DFT results

Task: estimate the rev-vdW-DF2 with spin-orbit coupling result for a 3-layer stack of InSe in AbbA BaaB AbbA stacking (sites lettered from the bottom, anions in capitals) (remark: not checked against measurements).
Answer: calculated E_gap 0.7 eV

Q: What does HSE06 on r2SCAN+rVV10 geometries give for the layered hexagonal polymorph of AlN with its layers kept planar (clamped to the wurtzite phase's (0001) plane at +2% biaxial strain) (remark: this method missed its lab check)?
A: The calculated E_gap is 4.9 eV.

Q: What does rev-vdW-DF2 with spin-orbit coupling give for a 5-layer stack of WSe2 in AbA CaC BcB CaC AbA stacking (sites lettered from the bottom, anions in capitals) (remark: not checked against measurements)?
A: The calculated E_gap is 0.9 eV.

Task: estimate the HSE06 on r2SCAN+rVV10 geometries result for AlN:Mg,Sn (4.17 and 4.17 cat%, respectively), layered hexagonal structure with the layers fixed flat (stress-free, one quasi-random Al44Mg2Sn2N48 cell) (remark: this method missed its lab check).
Answer: calculated E_gap (counting any defect levels) 4.0 eV

Q: What does rev-vdW-DF2 give for MoCl5 [P-1] (remark: has imaginary modes; open d shells are described poorly without a U; on a k-mesh that can miss the band edges)?
A: The calculated E_gap is 0.0 eV.

Task: estimate the HSE result for wurtzite GaN with In on 33.3% of the cation sites (stress-free, one quasi-random Ga32In16N48 cell) (remark: this method missed its lab check).
Answer: calculated E_gap (counting any defect levels) 2.1 eV

Task: estimate the rev-vdW-DF2 with spin-orbit coupling result for bilayer ZrSe2 stacked AbC AcB with one layer rotated in plane by 180° (at +4% biaxial strain, sites lettered from the bottom, anions in capitals) (remark: not checked against measurements).
Answer: calculated E_gap 0.6 eV

Task: estimate the HSE06 on r2SCAN+rVV10 geometries result for polar o-Hf0.5Zr0.5O2 with 6.25% of the cations replaced by Ge (stress-free, one quasi-random Hf15Zr15Ge2O64 cell) (remark: not checked against measurements).
Answer: calculated E_gap (counting any defect levels) 5.5 eV